Simulation summary

| Formula | Space group | Theory | Total magnetic moment per atom [μB/atom] |
|---|---|---|---|
| Al3CuWTa | P63mc | DFT-r2SCAN | 0.0 |